HSE06+D3 gives BiNS2F6 in Cmmm (+1.5% shear strain between [100] and [010]) (remark: doubtful) a harmonic mean of the directional hole effective masses of 1.518 m0.

PET-OMat-S (machine-learned potential) predicts that strontium manganese antimonide (SrMnSb2) in P4/nmm (+1.5% biaxial strain in the (001) plane, other dimensions held) has a total energy per atom referenced to zero strain of 2.631 meV atom⁻¹ and a mean in-plane stress σ_∥ (positive = tensile) of 1.009 GPa.

HSE06 gives magnesium titanium nitride (MgTiN2) in R-3m a calculated band gap of 1.3 eV.

HSE06 gives Ag8SbP2 in C2/m (on the lattice of Pd8SbP2) a calculated band gap of 0.0 eV.

HSE06 predicts that scandium indium lead chloride (ScInPbCl6) in P312 has a formation energy per atom of -1.6 eV per atom.

PBEsol predicts that Gd2AgZn intermetallic in P4/mmm has an a of 3.586 Å, a lattice constant c of 7.079 Å, a ρ of 8.899 g/cm3, a mean nearest-neighbour distance of 3.077 Å, a min. Zn–1NN distance of 3.061 Å and a maximum distance from Zn to its first-shell neighbors of 3.061 Å.

HSE06 predicts that Nb in Im-3m (+5.4% shear strain between [110] and [001]) (remark: doubtful: the k-mesh, or the interpolation on it, may be too coarse) has a total energy per atom referenced to zero strain of -2.072 meV atom⁻¹ and a σ_shear of -0.611 GPa.

PBEsol predicts that hafnium manganese gallium carbide (HfMnGaC) in P-6m2 has a ρ of 9.916 g/cm3, a mean nearest-neighbour distance of 2.232 Å, an a of 3.090 Å and an average nearest-neighbor distance at the 3-coordinate Hf site of 2.228 Å.